Simulation summary

## C8H8NO9Pr [P-1, No. 2]
r2SCAN+rVV10 results
average volume of nitrogen atoms by Bader partitioning: 13.8 Å3
average volume of hydrogen atoms by Bader partitioning: 3.3 Å3
average volume of praseodymium atoms by Bader partitioning: 16.3 Å3
average volume of carbon atoms by Bader partitioning: 7.6 Å3
average volume of oxygen atoms by Bader partitioning: 15.2 Å3

## Cs2GeBr2Cl4 [I4/mmm]
r2SCAN+rVV10 results
average volume of cesium atoms by Bader partitioning: 35.6 Å3
average volume of germanium atoms by Bader partitioning: 9.6 Å3
average volume of bromine atoms by Bader partitioning: 35.4 Å3
average volume of chlorine atoms by Bader partitioning: 30.4 Å3

## LuBe13 [Fm-3c]
r2SCAN results
average volume of lutetium atoms by Bader partitioning: 14.2 Å3
average volume of beryllium atoms by Bader partitioning: 8.8 Å3

## RbAuI2Br [C2/m]
r2SCAN+rVV10 results
average volume of rubidium atoms by Bader partitioning: 31.5 Å3
average volume of gold atoms by Bader partitioning: 22.8 Å3
average volume of iodine atoms by Bader partitioning: 46.1 Å3
average volume of bromine atoms by Bader partitioning: 38.0 Å3

## CaCoIr2Ga4 [R-3m]
r2SCAN results
average volume of calcium atoms by Bader partitioning: 14.2 Å3
average volume of cobalt atoms by Bader partitioning: 11.3 Å3
average volume of iridium atoms by Bader partitioning: 24.0 Å3
average volume of gallium atoms by Bader partitioning: 14.6 Å3

## Ag2Mg6La [P4/mmm, No. 123]
r2SCAN results
average volume of lanthanum atoms by Bader partitioning: 26.0 Å3
average volume of magnesium atoms by Bader partitioning: 17.4 Å3
average volume of silver atoms by Bader partitioning: 40.2 Å3

## Rh4Zr3Si4 [Immm, No. 71]
r2SCAN results
average volume of zirconium atoms by Bader partitioning: 13.5 Å3
average volume of rhodium atoms by Bader partitioning: 18.1 Å3
average volume of silicon atoms by Bader partitioning: 14.7 Å3

## YRaF5 [C2/c, No. 15]
r2SCAN results
average volume of radium atoms by Bader partitioning: 26.6 Å3
average volume of yttrium atoms by Bader partitioning: 11.8 Å3
average volume of fluorine atoms by Bader partitioning: 14.3 Å3

## C15H9ClO [P21, No. 4]
r2SCAN+rVV10 results
average volume of carbon atoms by Bader partitioning: 10.3 Å3
average volume of hydrogen atoms by Bader partitioning: 6.3 Å3
average volume of oxygen atoms by Bader partitioning: 19.5 Å3
average volume of chlorine atoms by Bader partitioning: 29.8 Å3

## Rb3Ca2PaO6 [C2/m]
r2SCAN results
average volume of rubidium atoms by Bader partitioning: 23.4 Å3
average volume of calcium atoms by Bader partitioning: 12.3 Å3
average volume of protactinium atoms by Bader partitioning: 16.0 Å3
average volume of oxygen atoms by Bader partitioning: 16.4 Å3

## O'3-NiNaO2 [C2/m, No. 12]
r2SCAN+U results
average volume of sodium atoms by Bader partitioning: 7.4 Å3
average volume of nickel atoms by Bader partitioning: 7.8 Å3
average volume of oxygen atoms by Bader partitioning: 12.1 Å3

## Si [Pbam, No. 55]
r2SCAN results
average volume of silicon atoms by Bader partitioning: 20.9 Å3

## GaPdCa4 [C2/c, No. 15]
r2SCAN results
average volume of calcium atoms by Bader partitioning: 19.1 Å3
average volume of palladium atoms by Bader partitioning: 43.1 Å3
average volume of gallium atoms by Bader partitioning: 60.2 Å3

## BaPdGe [P213]
r2SCAN results
average volume of barium atoms by Bader partitioning: 28.1 Å3
average volume of palladium atoms by Bader partitioning: 26.0 Å3
average volume of germanium atoms by Bader partitioning: 24.7 Å3

## LaIr2Ga3 [Cmcm]
r2SCAN results
average volume of lanthanum atoms by Bader partitioning: 22.1 Å3
average volume of iridium atoms by Bader partitioning: 21.9 Å3
average volume of gallium atoms by Bader partitioning: 14.6 Å3

## Ga3Au4PdLa2 [P-4m2, No. 115]
r2SCAN results
average volume of lanthanum atoms by Bader partitioning: 22.4 Å3
average volume of palladium atoms by Bader partitioning: 19.8 Å3
average volume of gold atoms by Bader partitioning: 24.5 Å3
average volume of gallium atoms by Bader partitioning: 15.6 Å3

## C15H12N4 [P-1]
r2SCAN+rVV10 results
average volume of carbon atoms by Bader partitioning: 9.6 Å3
average volume of hydrogen atoms by Bader partitioning: 6.2 Å3
average volume of nitrogen atoms by Bader partitioning: 18.9 Å3

## SnTe [Pnma, No. 62]
r2SCAN+rVV10 results
average volume of tin atoms by Bader partitioning: 26.8 Å3
average volume of tellurium atoms by Bader partitioning: 37.6 Å3

## TaGaO4 [C2/m, No. 12]
r2SCAN results
average volume of gallium atoms by Bader partitioning: 7.5 Å3
average volume of tantalum atoms by Bader partitioning: 9.7 Å3
average volume of oxygen atoms by Bader partitioning: 14.2 Å3

## Ti3ON3 [I-43m, No. 217]
r2SCAN results
average volume of titanium atoms by Bader partitioning: 7.4 Å3
average volume of oxygen atoms by Bader partitioning: 14.4 Å3
average volume of nitrogen atoms by Bader partitioning: 12.7 Å3

## Zn4AuPt3Ca2 [P-4m2, No. 115]
r2SCAN results
average volume of calcium atoms by Bader partitioning: 13.7 Å3
average volume of platinum atoms by Bader partitioning: 26.1 Å3
average volume of gold atoms by Bader partitioning: 22.7 Å3
average volume of zinc atoms by Bader partitioning: 14.3 Å3

## Ir5TaSc2B2 [P4/mbm, No. 127]
r2SCAN results
average volume of scandium atoms by Bader partitioning: 9.5 Å3
average volume of tantalum atoms by Bader partitioning: 12.2 Å3
average volume of iridium atoms by Bader partitioning: 18.9 Å3
average volume of boron atoms by Bader partitioning: 7.2 Å3

## RhMgCa3 [C2/m, No. 12]
r2SCAN results
average volume of calcium atoms by Bader partitioning: 18.5 Å3
average volume of magnesium atoms by Bader partitioning: 36.7 Å3
average volume of rhodium atoms by Bader partitioning: 52.3 Å3

## Au2SiTe4 [I-42m, No. 121]
r2SCAN+rVV10 results
average volume of gold atoms by Bader partitioning: 27.5 Å3
average volume of silicon atoms by Bader partitioning: 17.0 Å3
average volume of tellurium atoms by Bader partitioning: 33.4 Å3

## AlPtY2 [P21/m, No. 11]
r2SCAN results
average volume of yttrium atoms by Bader partitioning: 16.9 Å3
average volume of platinum atoms by Bader partitioning: 35.5 Å3
average volume of aluminum atoms by Bader partitioning: 24.4 Å3

## Ga2SeO6 [P42/mnm, No. 136]
r2SCAN results
average volume of gallium atoms by Bader partitioning: 6.8 Å3
average volume of selenium atoms by Bader partitioning: 6.3 Å3
average volume of oxygen atoms by Bader partitioning: 11.1 Å3

## ScCm2NbO7 [Imma, No. 74]
r2SCAN results
average volume of scandium atoms by Bader partitioning: 8.5 Å3
average Bader volume of Cm: 16.9 Å3
average volume of niobium atoms by Bader partitioning: 8.9 Å3
average volume of oxygen atoms by Bader partitioning: 13.5 Å3

## VMn2Fe [F-43m]
r2SCAN results
average volume of vanadium atoms by Bader partitioning: 12.1 Å3
average volume of manganese atoms by Bader partitioning: 13.9 Å3
average volume of iron atoms by Bader partitioning: 15.0 Å3

## Gd2YMg3Rh2Cu [Amm2]
r2SCAN results
average volume of gadolinium atoms by Bader partitioning: 19.6 Å3
average volume of yttrium atoms by Bader partitioning: 17.0 Å3
average volume of magnesium atoms by Bader partitioning: 8.1 Å3
average volume of rhodium atoms by Bader partitioning: 35.3 Å3
average volume of copper atoms by Bader partitioning: 37.1 Å3

## Pd12Ca [P6/mmm, No. 191]
r2SCAN results
average volume of calcium atoms by Bader partitioning: 12.9 Å3
average volume of palladium atoms by Bader partitioning: 16.7 Å3

## Rb4ScNp3Te8 [R-3m]
r2SCAN+rVV10 results
average volume of rubidium atoms by Bader partitioning: 29.9 Å3
average volume of scandium atoms by Bader partitioning: 12.6 Å3
average volume of neptunium atoms by Bader partitioning: 24.1 Å3
average volume of tellurium atoms by Bader partitioning: 49.6 Å3

## Rh5Ga2As [Pbam]
r2SCAN results
average volume of rhodium atoms by Bader partitioning: 15.4 Å3
average volume of gallium atoms by Bader partitioning: 10.9 Å3
average volume of arsenic atoms by Bader partitioning: 12.8 Å3